DFT results

GGA-PBEsol predicts that Zn2SiO4 (I-42d) (-3% uniaxial strain along [001], other dimensions held) (remark: doubtful) has a hole mass (harmonic mean over directions) of 2.577 m_e.
r²SCAN predicts that InNbCN (P-6m2) has a volume of 12.1 Å³/atom.
HSE gives NiAl5 (P-3m1) a theoretical band gap of 0.00 eV.
r²SCAN predicts that Na2Ge4O9 (Pca21) has a formation energy of -1.85 eV/atom.